compound  space group  system  functional  remark  result
Ag3AsO4  R3c  -  r2SCAN meta-GGA  -  bulk modulus K 78 GPa
Ti2Ni2Cu2InAl  P-4m2  neutral Ti vacancy (8-fold site), 32-atom cell, from the pure elements  PET-OMat-S (machine-learned potential)  -  formation energy 1.89 eV
Zn2GeO4  I41/amd  In substituting for Ge, 1 in 4  GGA-PBEsol  -  substitution energy 2.24 eV
IrNa2O4(001) surface  C2/m, #12  film 5.2 angstroms in thickness  vdW-DF-cx  -  magnetization M 0.14 μB per atom
Ga3InBP5  R3m, #160  Sn substituting for In, sublattice concentration 1/7  HSE06 hybrid DFT  doubtful  computed largest energy gap near the Fermi level 1.157 eV
Bi3Ti2Cu  P-4m2, #115  neutral antisite Cu on the Bi sublattice (8-fold site), 24-atom host supercell, chemical potentials taken from the elemental phases  BLYP  doubtful: it includes the strain energy of another functional's geometry  formation energy 0.18 eV
CuK2O2(110) surface  I4/mmm, #139  film 10.9 angstroms in thickness  HSE06 hybrid DFT  -  electron affinity 2.87 eV
Zn2Mg2SrGe2  R-3m, #166  -  GGA-PBEsol  -  length of lattice vector a 4.445 Å; c lattice constant 24.91 Å
MnSrF6(11-20) surface  R-3m, #166  film 10.7 angstroms in thickness  GGA-PBEsol  -  maximum atom-resolved spin moment 2.475 μB
MoW3S7Te  P3m1, #156  -  revPBE0  -  computed largest energy gap near the Fermi level 1.098 eV; computed highest occupied to lowest unoccupied eigenvalue gap 1.098 eV
CuNiYMg(110) surface  F-43m, #216  film 4.6 angstroms in thickness  r2SCAN meta-GGA  -  avg. NN distance r_NN 2.558 Å; vertical distance between the film's topmost and bottommost nuclei 2.850 Å; closest atom–atom distance 2.503 Å
TaNb3Mo4  P2/m  -  r2SCAN meta-GGA  -  computed energy band gap 0.00 eV
PbTlBr3(110) surface  Cmcm, #63  film 12.4 angstroms in thickness  HSE06 hybrid DFT  -  ionization potential (IP) 6.79 eV
Fe3CaO4  Pm-3m, #221  -  AM05  doubtful: it includes the strain energy of another functional's geometry  CaO–FeO mixing energy (Fm-3m endmembers as reference) 108.2 meV/atom
HfY2MgO6  P21/c, #14  neutral O monovacancy (site 3 of 3), 40-atom host supercell, chemical potentials taken from the elemental phases  SevenNet-l3i5 (machine-learned potential)  -  formation energy 7.49 eV
CoW(10-10) surface  R-3m, #166  film 3.9 angstroms in thickness  GGA-PBEsol  -  magnetization M 0.25 μB per atom